First-principles data

Crystal	Space group	System	Method	Theoretical VBM–CBM gap [eV]	measured
rhombohedral potassium metatantalate	#148	-	RPBE	4.48	KTaO3 (Pm-3m): band gap = 3.4 eV
hexagonal AgNi	#187	-	DFT (r2SCAN)	0.00	-
rhombohedral BN₂Sb	#160	-	vdW-DF-C09	0.00	-
monoclinic ordered Zr₀.₂₅Ti₀.₇₅Si	#6	under 4 GPa	DFT (LDA)	0.00	-
tetragonal FeNiPt₂	#123	uniaxial strain ∥ [001]: -2.4%	DFT-PBE	0.00	-
Pb3SeTe2	P-3m1	-	DFT (r2SCAN)	0.95	-
monoclinic AlB₃N₂P₂	#8	-	rev-vdW-DF2	0.84	-
rhombohedral K₃SbTe₄	#161	-	PW91	0.36	-
orthorhombic zirconium orthogermanate	#59	-	DFT (r2SCAN)	1.71	-
monoclinic LaMg₄NaSb₄	#10	-	DFT (r2SCAN)	0.82	-
rhombohedral CdN₂Si	#160	(0001) in-plane biaxial strain of +1%	hybrid DFT (HSE06)	0.56	-
tetragonal AsNiPt	#129	-	DFT (LDA)	0.00	-
cubic Mo₂Rh	#225	under 3 GPa	DFT (LDA)	0.00	-
tetragonal AlLaO₆PbTi	#131	(001) in-plane biaxial strain of -2%	hybrid DFT (HSE06)	3.30	-
orthorhombic AlBGaP₃	#20	-	HSE06@PBE	1.90	-
Pb2ScTaO6	P4/mmm	-	SCAN	2.46	-